At the PBEsol at r2SCAN's lattice level, interstitial N next to interstitial N in wurtzite AlN [P63mc] (charge -1, C1 symmetry, local vibrational mode: the highest of 3 found about its light atoms, mainly a stretch of N-N) (remark: the defect has a further local mode, which wasn't calculated) shows a harmonic wavenumber of 1275 cm-1. According to r2SCAN+rVV10, the band of the O-H stretch of weakly hydrogen-bonded OH bonded to Si (the lower in wavenumber of 2 such; one mode per cell) at the reacting site before the step O-SiMe3* + AlMe2(OiPr) → O-AlMe(OiPr)* + SiMe4 (earlier: SiMe3(NMe2) binds at O-H and loses NMe2 as HNMe2) on Q³ α-cristobalite SiO$_2$(101) surface (4.9 SiOH nm⁻²) (computational cell 1.6 nm² in area) (remark: such values missed their lab check in r2SCAN+rVV10) has a harmonic wavenumber of 3695 cm-1 and a harmonic wavenumber with D in place of H of 2691 cm-1. According to DFT (PBEsol), the band of the bend of CH bonded to two C and Mo (the lower in wavenumber of 2 such; one mode per cell) at the reacting site before the step C5H5* + H* → CpH (earlier: CpH dissociates at a bond to H) on bare Mo(110) (1.1 nm² cell) (remark: such values missed their lab check in r2SCAN+rVV10) has a harmonic wavenumber of 646 cm-1. According to r2SCAN+rVV10, the band of the rock of CH3 bonded to C (mixed with the rock of CH2 bonded to C and N; the higher in wavenumber of 2 such; one mode per cell) at the reacting site before the step O-H* + O-SiH2(NEt2)* → (O)2SiH2* + HNEt2 (earlier: SiH2(NEt2)2 binds at O-H and loses NEt2 as HNEt2) on amorphous InGaZnO$_4$ surface with 6.9 OH groups per nm² (computational cell 1.2 nm² in area) (remark: such values missed their lab check in r2SCAN+rVV10; one small patch, and a learned potential made the glass) has a harmonic wavenumber of 1131 cm-1. At the r2SCAN+rVV10 level, the band of the O-H stretch of weakly hydrogen-bonded OH bonded to two Al (one mode per cell) at the reacting site after the step O-H* + Hf(MeCp)2Me(OMe) → O-Hf(MeCp)2(OMe)* + CH4 on hydroxylated α-Al2O3(0001), with 15.3 bridging OH per nm² (1.4 nm² cell) (remark: such values missed their lab check in r2SCAN+rVV10; the product may have lower forms) shows a harmonic wavenumber of 3798 cm-1 and a harmonic wavenumber with D in place of H of 2762 cm-1. According to r2SCAN+rVV10, the band of the bend of CH bonded to three Si (2 modes per cell) at the reacting site before the step Cl* + H* → HCl(g) (at the two atoms of one dimer (Si-Cl and C-H)) on Si(001)-2×1 without spectator adsorbates (computational cell 2.4 nm² in area) has a harmonic wavenumber (intensity-weighted mean) of 960 cm-1 and a harmonic wavenumber with D in place of H of 737 cm-1. According to r2SCAN+rVV10, the band of the rock of NH2 bonded to Si (mixed with the wag of NH2 bonded to Hf and Si; the highest in wavenumber of 3 such; one mode per cell) at the reacting site after the step N-HfCl(NH2)2* + NH3 → N-Hf(NH2)3* + HCl (earlier: HfCl4 binds at N-H and loses Cl as HCl, then NH3 replaces the grafted group's Cl with NH2, releasing HCl (twice)) on (0001) face of beta-Si$_3$N$_4$ carrying 6.0 NH$_2$ sites and 6.0 NH sites per nm² (computational cell 1.5 nm² in area) (remark: such values missed their lab check in r2SCAN+rVV10; the product may have lower forms) has a harmonic wavenumber of 974 cm-1. According to r2SCAN+rVV10, the band of the Ir-C stretch of CH3 bonded to Al and Ir (one mode per cell) at the reacting site before the step Cl* + AlMe2* → AlMe2Cl (earlier: AlMe2Cl monomer dissociates at its bond to Cl) on pristine Ir(111) slab (computational cell 1.0 nm² in area) (remark: such values missed their lab check in r2SCAN+rVV10) has a harmonic wavenumber of 450 cm-1 and a harmonic wavenumber with D in place of H of 414 cm-1. At the RPBE at r2SCAN's lattice level, a defect pair of Ca on the Ga site and S on the N site in GaN (gallium nitride) (charge 0, C3v symmetry, local vibrational mode: the 2nd highest of 2, mainly a stretch of Ga-S, degenerate, in a phonon gap) (remark: its lab check passed, but had no case like this) shows a harmonic wavenumber of 407 cm-1. At the RPBE at r2SCAN's lattice level, a defect pair of Ge on the Y site and Si on the Y site in cubic yttrium oxide [Ia$\bar{3}$, cubic] (charge +2, C1 symmetry, local vibrational mode: the highest of 4 found about its light atoms, mainly a stretch of O-Si) (remark: its lab check passed, but had no case like this) shows a harmonic wavenumber of 807 cm-1. At the HSE06 at r2SCAN's lattice level, Sn on C's site next to interstitial C in C [Fd-3m] (charge -1, Cs symmetry, local vibrational mode: the 3rd highest of 5 found about its light atoms, mostly of atoms other than the defect's C) (remark: the defect has a further local mode, which wasn't calculated) shows a harmonic wavenumber of 1526 cm-1. At the DFT (r2SCAN) level, a defect pair of Mg on the Ga site and Si on the Ga site in GaAs (gallium arsenide) (charge 0, Cs symmetry, local vibrational mode: the 3rd highest of 6) shows a harmonic wavenumber of 365 cm-1, a harmonic wavenumber (64-site cell, one k-point) of 371 cm-1 and a harmonic wavenumber (³⁰Si in place of ²⁸Si at the defect's Si) of 355 cm-1. According to r2SCAN+rVV10, the band of the antisymmetric C-H stretch of CH3 bonded to Pt (6 modes per cell) at the reacting site after the step Pt(MeCp)Me3 → C9H15Pt* + H* (Pt(MeCp)Me3 dissociates at a C-H bond of the ring's methyl) on p(2×2)-O on Ru(0001) at a quarter monolayer in hcp hollows (computational cell 1.0 nm² in area) (remark: such values missed their lab check in r2SCAN+rVV10; the product may have lower forms) has a harmonic wavenumber (intensity-weighted mean) of 3109 cm-1, an anharmonic wavenumber (Morse estimate) of 2978 cm-1 and a harmonic wavenumber with D in place of H of 2305 cm-1. According to r2SCAN+rVV10, the band of the Zr-O stretch of OH bonded to two Zr (mixed with the bend of OH bonded to two Zr; one mode per cell) at the reacting site after the step O-H* + MoO2Cl2 → O-MoO2Cl* + HCl on hydroxylated monoclinic ZrO2(001), with 7.5 bridging OH per nm² (1.1 nm² cell) (remark: such values missed their lab check in r2SCAN+rVV10; the product may have lower forms; less sure, as it couples to atoms that were held) has a harmonic wavenumber of 503 cm-1 and a harmonic wavenumber with D in place of H of 463 cm-1. According to PBEsol at r2SCAN's lattice, a defect pair of Li on the Zn site and a Se vacancy in ZnSe (zinc selenide) (charge +1, C3v symmetry, local vibrational mode: the only one, 2-fold degenerate) (remark: the structure may be metastable in r2SCAN) has a harmonic wavenumber (64-site cell, one k-point) of 427 cm-1. According to RPBE at r2SCAN's lattice, a defect pair of C on the Si site and Ti on the Si site in 4H-silicon carbide (4H polytype, charge -1, C1 symmetry, local vibrational mode: the 2nd highest of 5, mostly of atoms other than the defect's C, in a phonon gap) (remark: its lab check passed, but had no case like this) has a harmonic wavenumber (96-site cell, one k-point) of 716 cm-1. At the DFT (r2SCAN) level, N on P's site next to Si on Ga's site in zinc-blende GaP [F-43m] (charge -1, Cs symmetry, local vibrational mode: the 2nd highest of 8) shows a harmonic wavenumber of 580 cm-1, a harmonic wavenumber (64-site cell, one k-point) of 580 cm-1 and a harmonic wavenumber (¹⁵N in place of ¹⁴N at the defect's N) of 563 cm-1. At the DFT (r2SCAN) level, a defect pair of N on the O site and N on the O site in ordered Hf$_{0.5}$Zr$_{0.5}$O$_2$ [Pc, monoclinic] (polar orthorhombic phase, Hf and Zr in alternate (001) planes, charge +3, at a 3-fold site of O and a 4-fold site of O, C1 symmetry, local vibrational mode: the only one, mainly a stretch of N-N) (remark: its lab check passed, but had no case like this) shows a harmonic wavenumber of 1924 cm-1 and a harmonic wavenumber (¹⁵N in place of ¹⁴N at both of the defect's N) of 1859 cm-1. According to HSE06 at r2SCAN's lattice, a defect pair of a Zn vacancy and the H interstitial in zinc-blende ZnS [F$\bar{4}$3m, cubic] (charge -1, C3v symmetry, local vibrational mode: the 2nd highest of 3, a bend or wag of H across its bond to S, 2-fold degenerate) has a harmonic wavenumber (64-site cell, one k-point) of 583 cm-1. At the RPBE at r2SCAN's lattice level, a defect pair of Si on the Ga site and an In vacancy in CuAu-I ordered In$_{0.5}$Ga$_{0.5}$As (In and Ga in alternate (001) planes (the real alloy is mostly random), charge 0, C1 symmetry, local vibrational mode: the 2nd highest of 3) shows a harmonic wavenumber (64-site cell, one k-point) of 340 cm-1. At the r2SCAN+rVV10 level, the band of the antisymmetric C-H stretch of CH3 bonded to N (the higher in wavenumber of 2 such; 6 modes per cell) at the reacting site after the step Hf(NEtMe)4 → Hf(NEtMe)3* + NEtMe* on p(2×2) buckled-dimer reconstruction of clean Ge(100) (computational cell 1.3 nm² in area) (remark: the product may have lower forms) shows a harmonic wavenumber (intensity-weighted mean) of 3054 cm-1, an anharmonic wavenumber (Morse estimate) of 2920 cm-1 and a harmonic wavenumber with D in place of H of 2260 cm-1. According to rev-vdW-DF2, the band of the bend of OH bonded to two Hf (the highest in wavenumber of 7 such; one mode per cell) at the reacting site after the step O-HfCl3* + H2O → O-HfCl2(OH)* + HCl (earlier: HfCl4 binds at O-H and loses Cl as HCl) on amorphous HfO$_2$ surface with 6.7 OH groups per nm² (computational cell 1.2 nm² in area) (remark: such values missed their lab check in r2SCAN+rVV10; one small patch, and a learned potential made the glass; the product may have lower forms) has a harmonic wavenumber of 1266 cm-1. At the hybrid DFT (HSE06) level, a defect pair of C on the B site and a B vacancy in hexagonal boron nitride (at the measured lattice, charge -1, Cs symmetry, local vibrational mode: the only one, mainly a stretch of N-C) shows a harmonic wavenumber of 1691 cm-1. At the DFT (PBEsol) level, the band of the symmetric Hf-Cl stretch of Cl bonded to Hf and In (mixed with the Hf-P stretch of P bonded to Hf and three In; one mode per cell) at the reacting site after the step HfCl4 → HfCl3* + Cl* on bare InP(110) (1.5 nm² cell) (remark: the product may have lower forms) shows a harmonic wavenumber of 342 cm-1.